Computed values

## V₄SiSb₂ in I4/mcm, No. 140, (101) facet, t_film = 8.4 Å
HSE06 hybrid DFT results
work function: 4.34 eV

## RhAg3Zn4 in P4/mmm, (110) surface, 6.5 Å film
HISS results
work function: 4.50 eV

## Y₃Cu₂ intermetallic in Cmmm, No. 65, (100) facet, t_film = 8.9 Å
MS0 results
work function: 3.13 eV

## fcc Ni, (110) facet, t_film = 6.1 Å
DFT (PBEsol) results
work function: 4.66 eV
measured: work function = 5.04 eV (fcc, single crystal, (110) face, photoemission)